First-principles data

Ag₂Pt₃, (0001) thin film, around 12 angstroms thick, outermost platinum swapped out for ruthenium by rev-vdW-DF2 -> WF 5.7 eV
RhScSi₃(100) surface (Cmmm), d_slab = 3.9 Å by HSE (remark: doubtful) -> WF 4.6 eV
TeAs₂ (P-3m1), Sb-on-As substitution (site 3 of 3), 1/42 substitution by r2SCAN+D3(BJ) -> lattice parameter along the a axis 3.946 Å, lattice constant c 16.22 Å, average distance from the dopant site to its 3 nearest neighbors 2.745 Å, ΔV/V (per-atom volumes) 0.774 %
IrRh2Co5 (I4/mmm) by GGA-PBEsol -> calculated band gap 0.0 eV
Al₂Mg₅Ba (Immm) by PET-MAD-S 1.6 (machine-learned potential) -> enthalpy of formation -0.1 eV atom⁻¹
ZrTe2 (C2/m) by vdW-DF3-opt2 -> atomic volume 26 Å³/atom
SnIr₂SrSb(100) surface (P4/nmm), d_slab = 8.8 Å by vdW-DF-cx (remark: doubtful: it includes the strain energy of another functional's geometry) -> surface energy per unit area 1.2 J m⁻²
PdIr₃Ca₂Ge₄ (P-4m2), neutral antisite Pd on the Ca sublattice, supercell size: 30 atoms, reference: pure elements by HSE (remark: doubtful: it includes the strain energy of another functional's geometry) -> ΔE_f 1.9 eV
SrCuAsF (P4/nmm) by HSE -> near-Fermi-level density of states (DOS, window half-width ≈ 0.2 eV) 0.252 states/eV per atom
SnSi₃C₂Ge₂(110) surface (Fmm2), d_slab = 12.3 Å by DFT-LDA (remark: doubtful: it includes the strain energy of another functional's geometry) -> surface energy per unit area 1.0 J m⁻²
Ti₃Si₅C₈ (Cm), Ge-on-Si substitution (site 5 of 5), 1/10 substitution by TPSS (remark: doubtful: it includes the strain energy of another functional's geometry) -> energy of substitution 1.5 eV
Ca2CuGe2 (C2/m), (010) surface, 4.3 Å film by HSE -> near-Fermi-level density of states (DOS, window half-width ≈ 0.2 eV) 0.545 states/eV per atom
ZnCaO₂(001) surface (Pnma), d_slab = 16.0 Å by GGA-PBEsol -> VBM depth below vacuum 6.1 eV
Nb4PdPt3Ge4 (Pm) by r²SCAN -> transverse sound velocity v_t of the polycrystalline aggregate 2.343 km s⁻¹, elastic-constant Debye temperature T_D 311.6 K
In₃Au₄Sb₃ (P3m1) by r²SCAN (remark: without LO-TO splitting) -> highest phonon wavenumber at q = 0 (without LO–TO splitting) 134 1/cm
Cu₉Hf₂Sc (C2/m) by OFR2 -> near-Fermi-level density of states (DOS, window half-width ≈ 0.4 eV) 0.798 states/eV per atom
NiCo₃Ir (Cm) by r2SCAN+rVV10 -> near-Fermi-level density of states (DOS, window half-width ≈ 0.4 eV) 0.944 states/eV per atom, spin polarization near the Fermi level -57.25 %, largest atomic spin magnetic moment 2.033 μ_B
calcite-type FeBO₃, Mn-on-Fe substitution, 1/8 substitution by GGA-PBEsol -> net spin magnetic moment per cell 1.005 μ_B, largest atomic spin magnetic moment 3.821 μ_B
Zn₂Cu₇Sc₃ (R-3m) by vdW-DF2 -> near-Fermi-level density of states (DOS, window half-width ≈ 0.4 eV) 0.732 states/eV per atom
Sc3GeN2 (P63/mmc), neutral N interstitial, 36-atom cell by r2SCAN+SOC -> near-Fermi-level density of states (DOS, window half-width ≈ 0.4 eV) 0.208 states/eV per atom
CdZn₃SSeTe₂ (Amm2) by HSE -> calculated band gap 1.8 eV
BiAcK₂Se₄ (P2/m), neutral Bi vacancy defect, 32-atom supercell by r2SCAN+D3(BJ)-ATM -> net spin magnetic moment per cell 2.998 μ_B, largest atomic spin magnetic moment 0.301 μ_B
Ir₄ScY₃ (P4/mmm), neutral Sc vacancy defect, supercell size: 32 atoms, reference: pure elements by MACE-MPA-0 (machine-learned potential) -> ΔE_f 4.7 eV
Zn₅CdS₅Se (Cm), As-on-S substitution (site 1 of 5), 1/15 substitution by r²SCAN -> energy of substitution 2.6 eV
Mg9In2Al (P4/mmm) by HSE -> near-Fermi-level density of states (DOS, window half-width ≈ 0.4 eV) 0.348 states/eV per atom
In₂Ca (P6₃/mmc) by r²SCAN -> lattice parameter along the a axis 4.904 Å, lattice constant c 7.811 Å, mass density 5.506 g/cm3, average nearest-neighbor distance ⟨d_NN⟩ 3.035 Å, shortest interatomic contact 2.935 Å [expt.: a = 4.895, c = 7.75 Å (In2Ca type)]
PtBa₄O₆ (R-3c), neutral O vacancy defect, supercell size: 44 atoms, reference: pure elements by GGA-PBEsol -> ΔE_f 2.9 eV
sillimanite (Al₂SiO₅), Pt-on-Al substitution (6-fold site), 1/8 substitution by TASK -> net spin magnetic moment per cell 0.999 μ_B, largest atomic spin magnetic moment 0.700 μ_B
Zn₄Pt₅Fe(110) surface (P4/mmm), d_slab = 4.0 Å by GGA-PBEsol -> calculated band gap 0.0 eV
RhNaK₂F₆ (Fm-3m), Ru-on-Rh substitution, 1/4 substitution by r²SCAN -> net spin magnetic moment per cell 1 μ_B, largest atomic spin magnetic moment 0.701 μ_B
Sn₂CuCo(11-20) surface (P-6m2), d_slab = 4.0 Å by GGA-PBEsol -> surface energy per unit area 1.2 J m⁻²
ordered LaSe₀.₈S₀.₂(100) surface (I4/mmm), d_slab = 4.2 Å by HSE -> calculated band gap 0.0 eV